DFT results

With GGA-PBE, we obtain for BaTiO3 [Amm2] (-1.6% uniaxial strain along [100]) a strain energy of 1.762 meV atom⁻¹ and an axial stress under uniaxial loading (tensile positive) of -2.615 GPa.

With PET-MAD-S 1.6 (machine-learned potential), we obtain for a nanosheet of SnSb₂Te₄ (+1.5% in-plane uniaxial strain perpendicular to the shortest lattice vector) a strain energy of 0.889 meV atom⁻¹ and a σ_2D (uniaxial, tensile positive) of 0.796 N/m.

Calculations on KSrFe4As4 [C2/m] (+1% uniaxial strain along [001], other dimensions held) with SevenNet-0 (machine-learned potential) yield a strain energy of 0.675 meV atom⁻¹ and an axial stress under uniaxial loading (tensile positive) of 1.141 GPa.

With GGA-PBEsol, we obtain for Al₃Ag [P4/mmm, No. 123] (-3% biaxial strain in (001), no Poisson relaxation) a strain energy of 22.38 meV atom⁻¹ and an average of the two in-plane principal stresses (tension taken as positive) of -8.053 GPa.

With GGA-PBEsol, we obtain for SnGeSe4 [P21/c] (-0.8% uniaxial strain along [010]) a strain energy of 0.087 meV atom⁻¹ and an axial stress under uniaxial loading (tensile positive) of -0.205 GPa.

Calculations on zinc-blende cadmium telluride [F4̄3m, No. 216] (-1% equibiaxial strain in (001)) with r2SCAN meta-GGA yield a strain energy of 1.026 meV atom⁻¹ and an average of the two in-plane principal stresses (tension taken as positive) of -0.416 GPa.

Calculations on a sheet of ZrS2 (-0.75% uniaxial strain along a shortest lattice vector) with GFN1-xTB (tight binding) yield a strain energy of 0.338 meV atom⁻¹ and a σ_2D (uniaxial, tensile positive) of -0.352 N/m.

With PET-OMAD-S (machine-learned potential), we obtain for TlO₄Cl [F4̄3m, No. 216] (+3% equibiaxial strain in (001)) a strain energy of 1.764 meV atom⁻¹ and an average of the two in-plane principal stresses (tension taken as positive) of 0.458 GPa.

With GGA-PBE, we obtain for FeCoSn2 [P6/mmm] (+3.6% biaxial strain in the (0001) plane, other dimensions held) (remark: doubtful) a strain energy of 36.32 meV atom⁻¹.

With GFN1-xTB (tight binding), we obtain for Ga3AlN4 [Pm] (-1% biaxial strain in the (001) plane) a strain energy of 1.608 meV atom⁻¹ and an average of the two in-plane principal stresses (tension taken as positive) of -2.045 GPa.

Calculations on cubic germanium monotelluride (+3% biaxial strain in (001), no Poisson relaxation) with MACE-MPA-0 (machine-learned potential) yield a strain energy of 20.04 meV atom⁻¹ and an average of the two in-plane principal stresses (tension taken as positive) of 3.660 GPa.

With rigid-ion Morse (force field), we obtain for Si2GeO6 [C222] (+1% uniaxial strain along [100]) a strain energy of 0.551 meV atom⁻¹ and an axial stress under uniaxial loading (tensile positive) of 1.190 GPa.

Calculations on Ba3Ti2SnO9 [Cmmm] (+2.25% shear strain between [010] and [100]) with SevenNet-0 (machine-learned potential) yield a strain energy of 1.853 meV atom⁻¹ and a σ_shear of 1.933 GPa.

Calculations on Pb4Ti2Sb2O13 [Imm2] (-0.75% biaxial strain in the (100) plane) with GGA-PBE yield a strain energy of 1.384 meV atom⁻¹ and an average of the two in-plane principal stresses (tension taken as positive) of -1.865 GPa.

With SevenNet-l3i5 (machine-learned potential), we obtain for Al₅ZrC₆ [C2/m, No. 12] (+3% [010]/[001] shear strain) a strain energy of 2.270 meV atom⁻¹ and a σ_shear of 2.276 GPa.

Calculations on wurtzite gallium(III) phosphide (-1% equibiaxial strain in (101̄0)) with DFT-LDA yield a strain energy of 2.552 meV atom⁻¹ and an average of the two in-plane principal stresses (tension taken as positive) of -1.989 GPa.

Calculations on AlGa₃As₄ [Pm, No. 6] (+2% equibiaxial strain in (001)) with GFN1-xTB (tight binding) yield a strain energy of 6.659 meV atom⁻¹ and an average of the two in-plane principal stresses (tension taken as positive) of 2.190 GPa.

With PET-OMat-S (machine-learned potential), we obtain for PdNiGe2 [Pmn21] (+3.6% shear strain between [100] and [001]) a strain energy of 3.479 meV atom⁻¹ and a σ_shear of 2.022 GPa.

With HSE06 hybrid DFT, we obtain for GeSiCSn [P3m1, No. 156] (+1.6% equibiaxial strain in (0001)) (remark: doubtful: it includes the strain energy of another functional's geometry) a strain energy of 14.18 meV atom⁻¹.

With PET-MAD-S 1.6 (machine-learned potential), we obtain for MgCuSe2 [P3m1] (+1.5% shear strain between [11-20] and [0001]) a strain energy of 0.263 meV atom⁻¹ and a σ_shear of 0.213 GPa.

Calculations on Th2S3-type titanium sesquioxide [Pnma, No. 62] (+1% equibiaxial strain in (001)) with SevenNet-0 (machine-learned potential) yield a strain energy of 1.753 meV atom⁻¹ and an average of the two in-plane principal stresses (tension taken as positive) of 2.971 GPa.

With PET-OMAD-S+D3(BJ) (machine-learned potential), we obtain for a nanosheet of As₄Se₄BrClI₂ (uniaxial strain of +1.5% parallel to the shortest primitive vector) a strain energy of 1.004 meV atom⁻¹ and a σ_2D (uniaxial, tensile positive) of 0.718 N/m.

Calculations on zinc-blende InAs [F-43m] (-1.2% biaxial strain in the (111) plane) with GGA-PBEsol yield a strain energy of 2.969 meV atom⁻¹ and an average of the two in-plane principal stresses (tension taken as positive) of -1.428 GPa.

With GGA-PBE, we obtain for a nanosheet of FeMnBr₄ (+1% in-plane uniaxial strain perpendicular to the shortest lattice vector) (remark: doubtful: it includes the strain energy of another functional's geometry) a strain energy of -1.832 meV atom⁻¹.

With GGA-PBE, we obtain for Ni₆GeSi [P4/mmm, No. 123] (-1% equibiaxial strain in (001)) a strain energy of 2.210 meV atom⁻¹ and an average of the two in-plane principal stresses (tension taken as positive) of -3.069 GPa.

With revPBE, we obtain for alpha-Ta2C [P-3m1] (-0.5% biaxial strain in the (0001) plane) a strain energy of 1.230 meV atom⁻¹ and an average of the two in-plane principal stresses (tension taken as positive) of -2.756 GPa.

Calculations on a nanosheet of C (carbon) (ε_biax = -1.5% in plane) with LCBOP (force field) yield a strain energy of 15.81 meV atom⁻¹ and a mean in-plane stress (σ_xx + σ_yy)/2 (negative in compression) of -6.749 N/m.

Calculations on Sn₂CdMgO₆ [R3, No. 146] (+1.5% equibiaxial strain in (112̄0)) with GGA-PBE yield a strain energy of 3.506 meV atom⁻¹ and an average of the two in-plane principal stresses (tension taken as positive) of 3.089 GPa.

Calculations on Sn2SiGe3 [P3m1] (+2% biaxial strain in the (0001) plane) with PET-MAD-S 1.6 (machine-learned potential) yield a strain energy of 7.613 meV atom⁻¹ and an average of the two in-plane principal stresses (tension taken as positive) of 2.262 GPa.

Calculations on B1 potassium iodide (-0.5% uniaxial strain parallel to [110]) with GGA-PBEsol yield a strain energy of 0.042 meV atom⁻¹ and an axial stress under uniaxial loading (tensile positive) of -0.057 GPa.

Calculations on CdCsI₂Br [Pmmm, No. 47] (+1.2% uniaxial strain parallel to [010]) with GGA-PBEsol yield a strain energy of 0.617 meV atom⁻¹ and an axial stress under uniaxial loading (tensile positive) of 0.481 GPa.

With GGA-PBEsol, we obtain for Zn₃HgS₂Te₂ [P3m1, No. 156] (-0.5% equibiaxial strain in (0001)) a strain energy of 0.459 meV atom⁻¹ and an average of the two in-plane principal stresses (tension taken as positive) of -0.496 GPa.